Computed values

We ran DFT-HSE06 on Be on Si's site next to Sc on Si's site in 4H-SiC [P63mc] (4H polytype, charge 0, spin 1/2, on the quasi-cubic site of Si and the quasi-cubic site of Si, about C1 symmetry, nucleus: C with 4 Si at 1.87 to 1.89 Å, 3.62 Å from the atom with the most spin) and found that its principal ¹³C hyperfine value (smallest in size) is 7.02 MHz, its principal ¹³C hyperfine value (middle in size) is 7.16 MHz, its principal ¹³C hyperfine value (largest in size) is 15.9 MHz and its core-polarization part of the isotropic ¹³C hyperfine coupling is -2.94 MHz.
When an I atom (in I3Ti; bonded to Ti, and to 2 Zr of the surface) of reacted TiI4 (split into I3Ti (on O and Zr) and I (on Zr)) on bare m-ZrO2(-111) surface (coverage 0.75 per nm²) is calculated with r2SCAN ΔSCF on r2SCAN+rVV10 geometries (remark: its lab check passed, but had no case like this; other products may be lower), the core-level I 3d5/2 binding energy (from the vacuum level of the adsorbate-free surface, calibrated to one measured line) is 624.53 eV.
We ran PBE0-D3(BJ) on r2SCAN+rVV10 geometries on the reaction Si-C + H2 → Si-H + H-C of one molecule with one Si-C bond in amorphous Si46N32C26H28 (SiCN:H, [H] = 21 at.%) (at one 2.03 Å bond picked for a low transition state, with the attacked Si bonded to 2 N and 2 C, and the leaving C to 4 Si at angles of 112°, 121° and 131° to the bond) (remark: the glass is a bond-switching model; this glass's gap and easiest reactions may be those of defects) and found that its computed gap of the cell at Γ (before the molecule comes) is 4.65 eV, its computed gap of the cell at Γ (with the molecule beside it, before it reacts) is 4.59 eV, its computed gap of the cell at Γ (at the transition state) is 4.71 eV and its computed gap of the cell at Γ (in the product) is 4.88 eV.
We ran HISS + one-dimensional multiphonon theory with HSE06 coupling on Co on Ga's site in beta-Ga2O3 [C2/m] (on the Ga site with 6 O neighbours at a mean 2.00 Å, net spin 2 μB at charge 0 and 3 μB at charge -1, in a metastable form at charge 0) (remark: a lower electronic state was found; the host also self-traps holes; from an extrapolated curve; other routes probably dominate; such values missed their lab check badly, and real capture can be far faster) and found that its direct multiphonon capture cross-section at 300 K (hole capture at charge -1) is 2.6e-17 cm².
When 2H-WS2 (P63/mmc) containing 2.3×10²¹ cm⁻³ substitutional Sb_S defects (6.25% of S sites) (bulk layered crystal, periodic array of neutral dopants, at the undoped r2SCAN+rVV10 lattice, no spin-orbit coupling) is calculated with HSE06 on r2SCAN+rVV10 geometries (remark: not checked against measurements; its carriers are neither clearly free nor bound), the computed change in the band gap on doping (between the host-like band edges) is -0.243 eV.
We ran r2SCAN ΔSCF on a Zn atom (neighbours O at 1.85, 1.86, 2.06 and 2.41 Å; nearest metal In at 2.87 Å; 2.63 Å from the defect) at an O vacancy (charge +2; the missing O was bonded to 2 In and 2 Zn; nearest metals Zn at 2.2 Å, In at 2.5 Å, Zn at 2.6 Å, In at 2.7 Å and Zn at 3.6 Å) in amorphous phase of In-Ga-Zn-O with 3:1:1 cation stoichiometry (remark: not checked against measurements; a learned potential made the glass; without the cell's charged background, about 0.2 eV higher per unit of positive charge) and found that its core-level Zn 2p binding-energy shift (relative to its element's mean in the defect-free film) is 0.89 eV.
We ran DFT-r2SCAN on the (211) surface of Rh [Fm-3m] (15.5 Å slab, relaxed in the 1×1 cell, cut between atomic planes 0.78 Å apart, for the outermost Rh atom) (remark: r2SCAN probably overstates the clean faces' magnetism) and found that its outward displacement from the bulk site is -0.14 Å, its lateral displacement from the bulk site is 0.06 Å, its Bader charge is -0.06 e and its shortest Rh-Rh distance is 2.588 Å.
When gaseous Htriaz (name: 1,3-diisopropyltriazene) is calculated with G0W0@ωB97X-D3(BJ)//ωB97X-D3(BJ) (remark: not checked against measurements), the binding energy of occupied level 15 (counted from the highest, with levels of like energy grouped) is 20.1 eV, the binding energy of occupied level 16 (counted from the highest, with levels of like energy grouped) is 21.1 eV, the binding energy of occupied level 17 (counted from the highest, with levels of like energy grouped) is 22.4 eV, the binding energy of occupied level 18 (counted from the highest, with levels of like energy grouped) is 24.4 eV, the binding energy of occupied level 19 (counted from the highest, with levels of like energy grouped) is 25.4 eV and the binding energy of occupied level 20 (counted from the highest, with levels of like energy grouped) is 28.0 eV.
When a single Ni atom adsorbed at the B step edge (triangular microfacet) of Al(111) is calculated with transition-state theory on r2SCAN+rVV10 (remark: this method missed its lab check on barriers; the adatom is metastable, as it's lower once it enters or rearranges the surface; the prefactor is assumed, and may be tenfold off; only a scale, as the barrier is under 3 kT), the rate per path of descending the step by exchange (25 °C) is 1.7e+12 s⁻¹, the rate per path of descending the step by exchange (100 °C) is 2e+12 s⁻¹, the rate per path of descending the step by exchange (250 °C) is 2.3e+12 s⁻¹ and the rate per path of descending the step by exchange (400 °C) is 2.5e+12 s⁻¹.
We ran transition-state theory on rev-vdW-DF2//r2SCAN+rVV10 on the reaction SiH2Cl* → SiH2* + Cl* (decomposition of an adsorbed fragment; the group's Cl moves to a surface Ge atom that is three or more bonds from its site, and its Si atom bonds to a surface Ge atom that is two bonds from its site) at the two atoms of one dimer (Ge-SiH2Cl and Sn-Cl) on otherwise clean germanium (001)-(2×1) surface (2.56 nm² cell) (remark: r2SCAN+rVV10 missed its lab check on barriers; a higher saddle may lie on the way; a lower path may exist; a state with two lone dangling bonds may have a lower, spin-polarized form; other bonds change too; the reference surface relaxed to a lower form) and found that its log10 of the rate constant of crossing the barrier in s⁻¹ (300 °C) is 2.7.
When Na/Mo(110) (single adatom) is calculated with DFT-PBEsol (remark: the same calculation in r2SCAN+rVV10 missed its lab check on barriers), the hopping diffusion barrier in the easiest direction is 0.041 eV.
We ran ωB97M-V/SMD//B3LYP-D4 with 12 explicit outer waters on [La(C4H3O6)(H2O)6](aq) (tricapped trigonal prismatic, singlet, ligand bound by 1 alcohol O, 1 alcohol OH and 1 carboxyl O, protonated at coordinated alcohol O; ligand, in any protonation state: L-tartrate) and found that its total intrinsic atomic orbital charge on the outer waters is 0.00 e.